Computed values

tetragonal (P42/nmc) HfO2 (clamped to the polar phase's (101) plane at -1% biaxial strain, in its own lowest orientation) was studied in r2SCAN+rVV10, where its mean Born effective charge of Hf equals 5.28 e and its mean Born effective charge of O equals -2.64 e.